Calculated properties

Q: What does rev-vdW-DF2 give for cleavage of Si2H6* into SiH3SiH2* + H* on a tetragonal WSi2(112) slab terminated by Si and pre-covered by 4.8 CH3 per nm² (surface cell area 1.24 nm²) (remark: this method missed its lab check on clean surfaces' barriers; the layer rearranges into a higher form than its reference, and a lower one may exist)?
A: The Ea,rev (from separately adsorbed products) is 0.61 eV.

Q: What does rev-vdW-DF2 give for SiH3Cl* → SiH3* + Cl* on a NiSi(111) slab (Ni/Si-terminated) with a preadsorbed EtCp coverage of 1.9 nm⁻² (surface cell area 1.54 nm²) (remark: this method missed its lab check on clean surfaces' barriers)?
A: The Ea,rev (from separately adsorbed products) is 1.38 eV and the transition-state energy referenced to the vapour-phase reactant is -0.38 eV.

Q: What does RPBE//rev-vdW-DF2 give for AlH(CH3)2* → Al(CH3)2* + H* on Al-precovered Al/Co-terminated CoAl(110) (14.3 Al/nm²) (surface cell area 0.91 nm²) (remark: an adsorbed state may be short-lived)?
A: The Ea,rev (from separately adsorbed products) is 0.09 eV.

Q: What does RPBE//rev-vdW-DF2 give for the reaction SiH2I2* → SiHI2* + H* on Ru/Si-terminated CsCl-type RuSi(110) precovered with 3.1 PF3 per nm² (0.97 nm² cell)?
A: The Ea,rev (from separately adsorbed products) is 1.01 eV and the transition-state energy referenced to the vapour-phase reactant is 1.04 eV.

Q: What does optB88-vdW//rev-vdW-DF2 give for N2O* → NO* + N* on Mo(110) precovered with 2.7 CH2CHCH2/nm² (surface cell area 1.12 nm²) (remark: the same calculation in rev-vdW-DF2 missed its lab check on clean surfaces' barriers)?
A: The Ea,rev (from separately adsorbed products) is 2.34 eV and the transition-state energy referenced to the vapour-phase reactant is -2.72 eV.

Q: What does optB88-vdW//rev-vdW-DF2 give for the reaction CH3CH2I* → CH2CH2I* + H* on Rh(111) precovered with 3.0 PF3 per nm² (1.01 nm² cell) (remark: the same calculation in rev-vdW-DF2 missed its lab check on clean surfaces' barriers; an adsorbed state may be short-lived; further bonds break past the saddle)?
A: The Ea,rev (from separately adsorbed products) is 0.52 eV.

Task: estimate the RPBE//rev-vdW-DF2 result for the dissociation step H2(a) → 2 H(a) over Ru(10-15) with an acac surface density of 2.4 nm⁻² (1.69 nm² cell, acac: acetylacetonate) (remark: the top lies below the separated reactants or products).
Answer: Ea,rev (from separately adsorbed products) 0.64 eV and transition-state energy referenced to the vapour-phase reactant -0.19 eV

Task: estimate the r2SCAN+rVV10//rev-vdW-DF2 result for Cl loss from SiCl4* to give SiCl3* and Cl* on the Si-terminated (110) facet of Mo3Si already carrying 8.9 C adatoms per nm² (surface cell area 1.35 nm²) (remark: the same calculation in rev-vdW-DF2 missed its lab check on clean surfaces' barriers; the surface itself rearranges; an adsorbed state may be short-lived; may include a further rebuilding of the surface; a lower path may have been missed).
Answer: Ea,rev (from separately adsorbed products) 1.83 eV

Task: estimate the rev-vdW-DF2 result for the reaction AlH(CH3)2* → Al(CH3)2* + H* on Al-terminated γ-TiAl(110) precovered with 8.8 Cl per nm² (surface cell area 1.37 nm²) (remark: this method missed its lab check on clean surfaces' barriers; the surface itself rearranges; the layer rearranges into a lower form than its reference; an adsorbed state may be short-lived; the layer has a lower arrangement that the search missed; counts from the reactant's rearranged layer; the top may be too high, as its layer is in a higher form than the reactant's; the search may have missed a lower arrangement of the layer; may include a further rebuilding of the surface; the layer is metastable).
Answer: Ea,rev (from separately adsorbed products) 0.74 eV

Q: What does RPBE//rev-vdW-DF2 give for HCOOH* → HCOO* + H* on Ir(111) precovered with 7.8 CO/nm² (surface cell area 1.03 nm²) (remark: the layer rearranges into a higher form than its reference, and a lower one may exist)?
A: The Ea,rev (from separately adsorbed products) is 0.80 eV and the transition-state energy relative to that on the clean surface, both referenced to the gas phase is 0.82 eV.

Task: estimate the optB88-vdW//rev-vdW-DF2 result for SiH2I2* dissociation to SiH2I* and I* on the Co/Si-terminated CoSi(100) surface at a preadsorbed CH2CHCH2 coverage of 3.4 nm⁻² (surface cell area 1.17 nm²) (remark: the same calculation in rev-vdW-DF2 missed its lab check on clean surfaces' barriers; the layer rearranges into a higher form than its reference, and a lower one may exist; the barrier may be too high, as the path starts above the reactants' lowest state).
Answer: Ea,rev (from separately adsorbed products) 1.53 eV

Q: What does r2SCAN+rVV10//rev-vdW-DF2 give for the reaction Ta(Cp)* → Ta* + (Cp)* on Si-terminated TaSi2(10-12) precovered with 15.7 Si per nm² (surface cell area 1.53 nm²) (remark: the same calculation in rev-vdW-DF2 missed its lab check on clean surfaces' barriers; the surface itself rearranges; the layer rearranges into a lower form than its reference; an adsorbed state may be short-lived; the layer has a lower arrangement that the search missed; the layer is metastable; DFT didn't follow the whole path)?
A: The Ea,rev (from separately adsorbed products) is 2.47 eV.

Task: estimate the rev-vdW-DF2 result for SiH3Cl(ads) → SiH3(ads) + Cl(ads) on RhSi(011) (MnP structure, b < a < c), Si termination, Si precoverage 12.6 nm⁻² (surface cell area 1.58 nm²) (remark: this method missed its lab check on clean surfaces' barriers; the surface itself rearranges; the search may have missed a lower arrangement of the layer).
Answer: Ea,rev (from separately adsorbed products) 1.27 eV

Task: estimate the r2SCAN+rVV10//rev-vdW-DF2 result for the elementary step SiH3CH3* ⟶ CH3* + SiH3* on NiSi2(111) (Si termination) precovered with 1.7 PF3/nm² (surface cell area 1.15 nm²) (remark: the same calculation in rev-vdW-DF2 missed its lab check on clean surfaces' barriers; an adsorbed state may be short-lived).
Answer: Ea,rev (from separately adsorbed products) 2.71 eV

Q: What does r2SCAN+rVV10//rev-vdW-DF2 give for Al(CH3)3* → Al(CH3)2* + CH3* on Cl-precovered (8.6 nm⁻²) Al/Sc-terminated Al3Sc(111) (surface cell area 1.16 nm²) (remark: the same calculation in rev-vdW-DF2 missed its lab check on clean surfaces' barriers; the layer rearranges into a higher form than its reference, and a lower one may exist)?
A: The Ea,rev (from separately adsorbed products) is 1.65 eV.

Q: What does RPBE//rev-vdW-DF2 give for the reaction Si3H8* → SiH3SiH2SiH2* + H* on Si-terminated PtSi(011) (axes b < a < c) precovered with 3.8 CH2CHCH2 per nm² (surface cell area 1.58 nm²) (remark: the saddle has no imaginary mode on a rigid slab)?
A: The Ea,rev (from separately adsorbed products) is 1.84 eV and the transition-state energy referenced to the vapour-phase reactant is 1.75 eV.